Simulation summary

Crystal	System	Method	z(175.65 fs) − z(0) for AlO [Å]
aluminum (111) (clean starting surface, added oxygen coverage 3.6 nm⁻²)	recoil ejection of AlO from the surface, outward-normal kick to the whole AlO group incl. shared ligands, 6 Al-Al, 1 Al-O and 2 O-Al bonds to the surface, Al 0.61 Å below the highest atom, 0.83 nm² cell, 0 K, single trajectory at 12.33 eV recoil	r2SCAN molecular dynamics	6.51